Computed values

compound & space group & system & theory & result \\
\hline
(001) dithallium tritelluride surface & C2/c & top layer half a layer of Te, then Te and Tl & r2SCAN+rVV10 & average surface energy 0.33 J/m²; mean direction-averaged surface stress (tensile positive) 0.3 N/m \\
(111) BaFeO$_6$Te surface & C2 & top layer 2 O, then Fe and, on the other side, top layer O, then O and Te & r²SCAN & average surface energy 0.71 J/m²; mean direction-averaged surface stress (tensile positive) 0.9 N/m \\
(110) Bi$_3$Sr surface & Pm-3m & top layer SrBi, then 2 Bi and, on the other side, top layer 2 Bi, then SrBi & r2SCAN+rVV10 & average surface energy 0.62 J/m²; mean direction-averaged surface stress (tensile positive) 0.5 N/m \\
(001) Mo$_8$P$_5$ surface & Pm & top layer Mo, then Mo and P and, on the other side, top layer P, then Mo & r²SCAN & average surface energy 2.02 J/m²; mean direction-averaged surface stress (tensile positive) 1.6 N/m \\
Y2RuZn4 & P4/nmm & (110) surface, ending in YZn2 over Zn and, on the other side, ending in Zn over YRu & r²SCAN & average surface energy 1.40 J/m²; mean direction-averaged surface stress (tensile positive) 2.1 N/m \\
(011) MgRh$_3$ surface & Imm2 & top layer Rh, then Rh and Mg and, on the other side, top layer Rh, then Mg & r²SCAN & average surface energy 2.15 J/m²; mean direction-averaged surface stress (tensile positive) 2.1 N/m \\
(10-11) Ge$_3$PrV surface & P6$_3$/mmc & top layer Ge, then Pr and, on the other side, top layer 2 Ge, then V & r²SCAN & average surface energy 1.25 J/m²; mean direction-averaged surface stress (tensile positive) 1.3 N/m \\
YPd5As & P4/mmm & (101) surface, ending in Pd over Pd and Pd and, on the other side, ending in Pd over Pd and YAs & r²SCAN & average surface energy 1.43 J/m²; mean direction-averaged surface stress (tensile positive) 0.4 N/m \\
Ti2AlC MAX phase & P63/mmc & (10-11) surface, ending in C over Al and, on the other side, ending in Al over Ti & r²SCAN & average surface energy 2.44 J/m²; mean direction-averaged surface stress (tensile positive) 0.7 N/m \\
MnAl2Se2S2 & C2 & (010) surface, ending in half a plane of Al over 2 Se and, on the other side, ending in half a plane of Al over 2 S & r²SCAN & average surface energy 0.81 J/m²; energy of occupied surface states above the valence band maximum 1.79 eV; mean direction-averaged surface stress (tensile positive) -0.3 N/m \\
(101) Ca$_5$Ga$_3$ surface & I4/mcm & top layer Ca, then Ga, Ca, Ga, Ca and Ca and, on the other side, top layer Ga, then Ca and Ca & r²SCAN & average surface energy 0.78 J/m²; mean direction-averaged surface stress (tensile positive) 0.0 N/m \\
erbium iron silicide ErFe2Si2 & I4/mmm & (001) surface plane, top layer Er, then Si and, on the other side, top layer Si, then 2 Fe & r²SCAN & average surface energy 2.05 J/m²; mean direction-averaged surface stress (tensile positive) 0.6 N/m \\
MnFe4B2P & I4/mcm & (110) surface, ending in half a plane of Fe over Mn2P2 and, on the other side, ending in half a plane of Fe over B & r²SCAN & average surface energy 2.28 J/m²; mean direction-averaged surface stress (tensile positive) 3.3 N/m \\
(110) Fe$_8$Pt surface & I4/mmm & top layer 3 Fe, then 3 Fe and, on the other side, top layer Fe$_2$Pt, then 3 Fe & r²SCAN & average surface energy 2.30 J/m²; mean direction-averaged surface stress (tensile positive) 1.9 N/m \\
(0001) B$_2$GdRh$_3$ surface & P6/mmm & top layer half a layer of Rh, then GdB$_2$ & r²SCAN & average surface energy 2.09 J/m²; mean direction-averaged surface stress (tensile positive) 1.4 N/m \\
(110) B$_2$Fe$_5$Si surface & I4/mcm & top layer 2 Fe, then Fe$_2$Si$_2$ and, on the other side, top layer B, then Fe$_4$B$_2$ & r²SCAN & average surface energy 2.43 J/m²; mean direction-averaged surface stress (tensile positive) 3.2 N/m \\
(010) iron tetraboride surface & Pnnm & top layer B, then B and B and, on the other side, top layer Fe, then B & r²SCAN & average surface energy 3.42 J/m²; mean direction-averaged surface stress (tensile positive) 6.1 N/m \\
Sc4HfAg3 & P4/mmm & (100) surface, ending in 4 Sc over HfAg3 and, on the other side, ending in HfAg3 over 4 Sc & r²SCAN & average surface energy 1.43 J/m²; mean direction-averaged surface stress (tensile positive) 1.4 N/m \\
(10-11) STGS surface & P321 & top layer O, then SrO and, on the other side, top layer O, then Ga & r²SCAN & average surface energy 1.57 J/m²; mean direction-averaged surface stress (tensile positive) 0.0 N/m \\
(01-12) Hf$_3$N$_8$Sc$_5$ surface & R-3m & top layer Sc$_3$HfN$_4$, then Sc$_2$Hf$_2$N$_4$ and, on the other side, top layer Sc$_2$Hf$_2$N$_4$, then Sc$_3$HfN$_4$ & r²SCAN & average surface energy 1.56 J/m²; mean direction-averaged surface stress (tensile positive) 3.3 N/m \\
(001) Bi$_2$FePdZr$_2$ surface & I-42d & top layer Fe (out of FePd), then Zr$_2$Bi$_2$ and, on the other side, top layer Pd (out of FePd), then Zr$_2$Bi$_2$ & r²SCAN & average surface energy 1.47 J/m²; mean direction-averaged surface stress (tensile positive) 0.8 N/m \\
(001) Al$_2$Fe$_3$Si$_4$ surface & Cmcm & top layer Si, then Si and, on the other side, top layer Al, then Fe & r²SCAN & average surface energy 2.41 J/m²; mean direction-averaged surface stress (tensile positive) 2.2 N/m \\
(01-114) In$_2$O$_5$Zn$_2$ surface & R3m & top layer O, then In, O and ZnO and, on the other side, top layer ZnO, then InO, ZnO and O & r²SCAN & average surface energy 0.98 J/m²; mean direction-averaged surface stress (tensile positive) 1.9 N/m \\
(100) L21 Pd$_2$SnTi surface & - & top layer 2 Pd, then TiSn and, on the other side, top layer TiSn, then 2 Pd & r²SCAN & average surface energy 1.64 J/m²; mean direction-averaged surface stress (tensile positive) 2.1 N/m \\